Calculated properties

| Crystal | System | Functional | H-Al Mayer bond order (additional bond between the two reactants) | Total Hirshfeld charge on the first reactant's atoms [e] |
|---|---|---|---|---|
| pre-reactive complex for gas-phase ligand exchange between TiH3Cl and AlH3 to form TiH4 and AlH2Cl | singlet state | ωB97X-D3(BJ) | 0.65 | -0.17 |